First-principles data

According to r2SCAN+rVV10, DySi₃O in P3̄m1, #164 has a heat of formation of -1.46 eV atom⁻¹.
At the DFT-r2SCAN level, Ti₂ScB₂N₂ in R3̄m, #166 shows a heat of formation of -1.62 eV atom⁻¹.
According to r2SCAN+rVV10, C15 Laves phase Pd₂Ba has a heat of formation of -0.66 eV atom⁻¹.
According to DFT-r2SCAN, TaTlO₃ in C2/m, #12 has a heat of formation of -2.47 eV atom⁻¹.